First-principles data

According to HSE06, Nbᵢ⁰ in NbFr₂F₆ (P3̄m1, no. 164) (27-atom simulation cell) has an electronic density of states near the Fermi level (within about 0.4 eV) of 0.297 states/eV per atom. According to PET-OMat-S+D3(BJ) (machine-learned potential), W₂Nb₂O₁₁ (R3̄m, no. 166) (remark: without LO-TO splitting) has an ω_max(Γ) of 1000 cm^-1. At the revTPSS level, BaFe2Al9 (P6/mmm) shows an electronic density of states near the Fermi level (within about 0.4 eV) of 0.588 states/eV per atom. According to PBEsol, Ga_Ni (4-fold site) in Mo₃Ni₂O₈ (P6₃mc, no. 186) (substituted fraction x = 1/4) has a net magnetic moment of the simulation cell (spin only) of 5 Bohr magnetons and a maximum local spin moment of 1.443 Bohr magnetons.